{"compound": "Sm5Ge3C", "space_group": "No. 193", "method": "r²SCAN", "average net Bader charge per Sm atom [e]": 1.48, "average net Bader charge per Ge atom [e]": -1.82, "average net Bader charge per C atom [e]": -1.96}
{"compound": "Ga4Co3", "space_group": "No. 12", "method": "r²SCAN", "average net Bader charge per Co atom [e]": -0.27, "average net Bader charge per Ga atom [e]": 0.20}
{"compound": "Co2Sc2Si2C", "space_group": "No. 12", "method": "r²SCAN", "average net Bader charge per Sc atom [e]": 1.62, "average net Bader charge per Co atom [e]": -0.45, "average net Bader charge per Si atom [e]": -0.50, "average net Bader charge per C atom [e]": -1.34}
{"compound": "Ni4Sb3Se5", "space_group": "No. 146", "method": "r²SCAN", "average net Bader charge per Ni atom [e]": 0.19, "average net Bader charge per Sb atom [e]": 0.55, "average net Bader charge per Se atom [e]": -0.48}
{"compound": "Rb3BaBiP4O14", "space_group": "No. 4", "method": "r²SCAN", "average net Bader charge per Rb atom [e]": 0.90, "average net Bader charge per Ba atom [e]": 1.69, "average net Bader charge per Bi atom [e]": 2.11, "average net Bader charge per P atom [e]": 3.84, "average net Bader charge per O atom [e]": -1.56}
{"compound": "AlNi4Si3", "space_group": "No. 146", "method": "r²SCAN", "average net Bader charge per Ni atom [e]": -0.68, "average net Bader charge per Al atom [e]": 2.11, "average net Bader charge per Si atom [e]": 0.21}
{"compound": "Ba5P4", "space_group": "No. 62", "method": "r2SCAN+rVV10", "average net Bader charge per Ba atom [e]": 1.27, "average net Bader charge per P atom [e]": -1.59}
{"compound": "ZrPTe", "space_group": "No. 129", "method": "r2SCAN+rVV10", "average net Bader charge per Zr atom [e]": 1.71, "average net Bader charge per P atom [e]": -0.79, "average net Bader charge per Te atom [e]": -0.91}
{"compound": "Zr2AsN", "space_group": "No. 194", "method": "r²SCAN", "average net Bader charge per Zr atom [e]": 1.73, "average net Bader charge per As atom [e]": -1.50, "average net Bader charge per N atom [e]": -1.97}
{"compound": "Au2CuBr6", "space_group": "No. 14", "method": "r2SCAN+rVV10", "average net Bader charge per Cu atom [e]": 0.81, "average net Bader charge per Au atom [e]": 0.45, "average net Bader charge per Br atom [e]": -0.29}
{"compound": "antiperovskite AuRb3O", "space_group": "No. 221", "method": "r2SCAN+rVV10", "average net Bader charge per Rb atom [e]": 0.77, "average net Bader charge per Au atom [e]": -0.82, "average net Bader charge per O atom [e]": -1.49}
{"compound": "Pd3FeBi2O8", "space_group": "No. 2", "method": "r2SCAN+U", "average net Bader charge per Bi atom [e]": 1.94, "average net Bader charge per Fe atom [e]": 1.90, "average net Bader charge per Pd atom [e]": 0.97, "average net Bader charge per O atom [e]": -1.09}
{"compound": "Pt9PdRu2", "space_group": "No. 123", "method": "r²SCAN", "average net Bader charge per Ru atom [e]": 0.60, "average net Bader charge per Pd atom [e]": 0.15, "average net Bader charge per Pt atom [e]": -0.15}
{"compound": "Y3Ir2Si4", "space_group": "C2/m", "method": "r²SCAN", "average net Bader charge per Y atom [e]": 1.65, "average net Bader charge per Ir atom [e]": -1.94, "average net Bader charge per Si atom [e]": -0.27}
{"compound": "CaAs4", "space_group": "No. 92", "method": "r2SCAN+rVV10", "average net Bader charge per Ca atom [e]": 1.46, "average net Bader charge per As atom [e]": -0.36}
{"compound": "NpSe3", "space_group": "No. 11", "method": "r2SCAN+rVV10", "average net Bader charge per Np atom [e]": 1.87, "average net Bader charge per Se atom [e]": -0.62}